defect chalcopyrite ZnGa2S4 (space group I-4) by rev-vdW-DF2 -> formation energy from the elements -0.84 eV atom⁻¹
RbCoRhF6 (space group Imma) by PBE+U -> formation energy from the elements -2.36 eV atom⁻¹
Au2GeS3 (space group No. 43) by DFT-LDA (remark: doubtful: it includes the strain energy of another functional's geometry) -> formation energy from the elements -0.15 eV atom⁻¹
half-Heusler MgCuBi by GGA-PBEsol -> formation energy from the elements -0.15 eV atom⁻¹
Os3NiSb3As5 (space group No. 6) by PET-OMat-S (machine-learned potential) -> formation energy from the elements -0.10 eV atom⁻¹
TaC (space group No. 194) by r2SCAN+rVV10 (remark: doubtful: it includes the strain energy of another functional's geometry) -> formation energy from the elements -0.56 eV atom⁻¹; vs measured: TaC (cubic face-centered, Fm-3m): formation enthalpy -34 kcal/mol
SiSn (space group No. 221) by rSCAN (remark: doubtful: it includes the strain energy of another functional's geometry) -> formation energy from the elements 0.68 eV atom⁻¹
Eu2CaO3 (space group C2/c) by PBE+U -> formation energy from the elements -3.12 eV atom⁻¹